Calculated properties

Crystal  Symmetry  Theory  Incompressibility [GPa]
Ti5O2  C2/m  DFT-r2SCAN  179